Calculated properties

[r²SCAN] a-In–Ga–Zn–O with cation ratio In:Ga:Zn = 4:1:1, 17 O atoms (those within 4 Å of the defect) at an O vacancy holding two H (charge 0; as two H on metals; the missing O was bonded to 3 In and 1 Zn; nearest metals In at 2.1 Å, In at 2.1 Å, In at 2.1 Å, In at 3.3 Å and In at 3.8 Å) (remark: not checked against measurements; a learned potential made the glass; includes a lasting rearrangement of the glass): mean initial-state O 1s binding-energy shift (relative to the same atoms without the defect) = -0.11 eV